First-principles data

With r2SCAN, we obtain for the (111) surface of Ti3P (P42/n) a workfunction of 3.76 eV. Calculations on the (10-13) face of Ni2HfSb (#194) (no spin) with r2SCAN yield a workfunction of 4.35 eV. Calculations on the (100) face of PdPt8 (#139) with r2SCAN yield a workfunction of 5.34 eV. With PBEsol, we obtain for the (21-1) face of Pd3AgBi (#11) a workfunction of 4.65 eV. Calculations on the (120) face of Zr3P (#86) with r2SCAN yield a workfunction of 3.50 eV. Calculations on the (11-21) surface of SrLa2Ga6 (P6/mmm) with r2SCAN yield a workfunction of 3.59 eV. Calculations on the (041) face of HfSb (#63) with r2SCAN+rVV10 yield a workfunction of 4.35 eV. When YSi2 (phase not stated) is measured, the work function is 3 eV. With r2SCAN, we obtain for the (061) face of yttrium disilicide (#65) a workfunction of 4.44 eV. Calculations on the (210) face of Ni2MnAl (#225) with r2SCAN yield a workfunction of 4.27 eV. With r2SCAN, we obtain for the (11-20) face of LiMg6 (#176) a workfunction of 3.50 eV. With r2SCAN, we obtain for the (10-13) face of MnCo3Ge2 (#164) a workfunction of 4.56 eV. With r2SCAN, we obtain for the (101) face of AgSbTe (#12) a workfunction of 4.99 eV. Calculations on the (201) face of Ca5Al2Bi6 (#55) with r2SCAN yield a workfunction of 4.02 eV. Calculations on the (201) face of HfAu (#123) with r2SCAN yield a workfunction of 4.03 eV. With r2SCAN, we obtain for the (21-30) face of hexagonal Laves phase TaCr2 (no spin) a workfunction of 4.35 eV. Calculations on the (113) face of Nb3Pd (#65) with PBEsol yield a workfunction of 4.42 eV. With r2SCAN+rVV10, we obtain for the (110) surface of Ba7Bi3O2 (I4/mmm) a workfunction of 2.16 eV. Calculations on the (112) face of HfZrSb (#129) with r2SCAN yield a workfunction of 3.81 eV. Calculations on the (100) surface of Sc2ZnGe2 (P4/mbm) with r2SCAN yield a workfunction of 4.23 eV. Calculations on the (001) face of Sc2Mg2Zn (#139) with r2SCAN+rVV10 yield a workfunction of 3.37 eV. Experiment gives Pd (fcc, Fm-3m) a work function of 5.12 eV. Calculations on the (10-10) surface of hcp Pd (P63/mmc) with r2SCAN yield a workfunction of 5.09 eV. Calculations on the (103) face of W3Si4 (#139) with r2SCAN yield a workfunction of 4.98 eV. Calculations on the (001) face of Y2Al2Ge3 (#12) with r2SCAN yield a workfunction of 4.53 eV. With r2SCAN+rVV10, we obtain for the (0001) face of AgSn4Se8 (#166) a workfunction of 4.60 eV. Calculations on the (201) surface of Sc2Mn3Al (C2) with r2SCAN yield a workfunction of 3.44 eV. With r2SCAN, we obtain for the (011) face of ScFe2Si2 (#57) a workfunction of 4.18 eV. With r2SCAN, we obtain for the (105) face of C11b Hf2Cu a workfunction of 3.91 eV. With r2SCAN, we obtain for the (20-1) surface of La3CoZn (C2/m) (no spin) a workfunction of 2.58 eV. With r2SCAN, we obtain for the (100) surface of Sc6Ni2In (Immm) (no spin) a workfunction of 2.89 eV. Calculations on the (102) face of UAl (#51) with r2SCAN yield a workfunction of 3.82 eV. Calculations on the (131) surface of BaCuSn2 (Cmcm) with PBEsol yield a workfunction of 3.41 eV. Calculations on the (111) face of YPd2Ge (#62) with r2SCAN yield a workfunction of 3.84 eV.